{"formula": "gas-phase dissociative ionization e⁻ + SiH2(vinyl) → SiH2 + C2H3⁺ + 2 e⁻", "xc": "PBE0-D3(BJ)//ωB97X-D3(BJ)", "remark": "not checked against measurements", "0 K thermochemical threshold energy [eV]": 12.05}
{"formula": "rhombohedral MoS2", "case": "titanium replacing molybdenum, with the pure elements as reservoirs", "xc": "rev-vdW-DF2 with HSE06 band edges", "remark": "not checked against measurements", "formation energy for E_F in the middle of the band gap [eV]": -0.90, "stable charge state q at midgap E_F [e]": -1}
{"formula": "initially bare Al(110), after adsorbing 17.8 N per nm²", "case": "0.90 nm² cell", "xc": "RPBE//r2SCAN+rVV10", "remark": "a rebuilt layer, which a real surface needn't reach; r2SCAN+rVV10 missed its lab check on level shifts", "WF [eV]": 3.17, "Φ(modified) − Φ(unmodified) [eV]": -0.86}
{"formula": "amorphous 4:1:1 indium-gallium-zinc oxide", "case": "nearest metal to an H on metal at an O vacancy holding one H (charge +1)", "xc": "LAK on r2SCAN geometries", "remark": "such values missed their lab check, which had only other elements; a learned potential made the glass; some sites include a lasting rearrangement of the glass", "mean magnitude of the ¹¹⁵In quadrupolar coupling constant C_Q over 8 sites where that atom is In [MHz]": 236, "¹¹⁵In quadrupole coupling e²qQ/h (C_Q), smallest magnitude among 8 sites occupied by In [MHz]": 66, "largest absolute ¹¹⁵In quadrupole coupling constant C_Q among 8 sites where the atom is In [MHz]": 385, "site-to-site variation in the absolute ¹¹⁵In quadrupole coupling constant C_Q (1σ, 8 indium sites) [MHz]": 108, "size of the quadrupole coupling C_Q of ¹¹⁵In (mean over the 5 sites where it's bonded to 4 O and 1 H) [MHz]": 286, "size of the quadrupole coupling C_Q of ¹¹⁵In (mean over the 3 sites where it's bonded to 5 O and 1 H) [MHz]": 155}
{"formula": "SiI2N(CH3)2* → N(CH3)2* + SiI2* on the Si-terminated (10-11) surface of hexagonal MoSi2", "xc": "r2SCAN+rVV10//rev-vdW-DF2", "remark": "not checked against measurements; the surface itself rearranges", "ΔE_rxn (species adsorbed separately) [eV]": -0.47}
{"formula": "the reaction TiH(N(CH3)2)2Cl* + H* → Ti(N(CH3)2)2Cl* + H2* on Al-terminated Al3Ti(110)", "xc": "harmonic transition-state theory on RPBE//rev-vdW-DF2", "remark": "the saddle is only one stage's, and another may be higher; DFT didn't follow the whole path", "lg(k_f/s⁻¹) at 200 °C, site-normalised, unit coverages": 5.1, "lg(k_f/s⁻¹) at 300 °C, site-normalised, unit coverages": 6.5, "lg(k_f/s⁻¹) at 400 °C, site-normalised, unit coverages": 7.4, "base-10 logarithm of the per-site reverse rate constant in s⁻¹ at 300 °C and unit coverages": 3.1}
{"formula": "the gas-phase dissociation BHMeCl → BHCl + CH3", "xc": "r2SCAN-D4//ωB97X-D3(BJ)", "remark": "not checked against measurements", "bond strength (BDE, 0 K) [eV]": 4.18}
{"formula": "rutile TiO2", "case": "(110) film clamped to the lattice of IrO2, space group Cmm2, the ideal rutile cell's axes a ≤ b", "xc": "DFT-LDA", "remark": "not checked against measurements", "lattice parameter a [Å]": 4.456, "b [Å]": 4.456, "c lattice parameter [Å]": 3.140, "V/Z [Å3]": 31.16, "largest deviation of α, β or γ from 90° [degrees]": 0.4}